First-principles data

compound	system	theory	remark	result
the reaction Mo(acac)3* → Mo(CH3C(O)CC(CH3)O)(acac)2* + H* on Mo(110) precovered with 11.4 Si per nm²	1.75 nm² cell, acac: acetylacetonate	rev-vdW-DF2	-	C-H distance in the transition state (breaking bond) 1.62 Å; magnitude of the transition state's imaginary frequency (rigid slab) 1193 cm-1; net Bader charge on the adsorbate in the transition state -1.75 e; zero-point correction to the forward barrier -0.18 eV
amorphous La2O3	reaction La-O + HCl → La-Cl + H-O of one molecule with one La-O bond, at one 2.82 Å bond picked as typical, with the attacked La bonded to 6 O, and the leaving O to 5 La at angles of 81°, 85°, 93° and 175° to the bond	r2SCAN+rVV10	this method missed its lab check on reaction energies; a learned potential made the glass; other bonds change too; the search is unsure in glasses with a metal; the molecule falls apart with no barrier; the attacked bond doesn't fully break	free energy of reaction (each gas at 1 bar, 25 °C) -1.25 eV; free energy of reaction (each gas at 1 bar, 400 °C) -0.64 eV; free energy of reaction (each gas at 1 bar, 900 °C) 0.16 eV
polar Pca2₁ phase of ZrO2 with 6.25 cat.% Zn and 6.25 cat.% W	cell and ions relaxed to zero stress, single Zr28Zn2W2O64 SQS cell	DFT-LDA	not checked against measurements	calculated band gap (counting any defect levels) 2.5 eV
Ca-doped monoclinic Hf0.25Zr0.75O2 (P21/c) with Ca on 6.25% of cation sites and charge-compensating vacancies on 3.12% of O sites	cell and ions relaxed to zero stress, single Zr23Hf7Ca2O62 SQS cell	DFT (PBEsol)	not checked against measurements	shortest edge of the pseudocubic cell 5.135 Å; middle edge of the pseudocubic cell 5.218 Å; longest edge of the pseudocubic cell 5.302 Å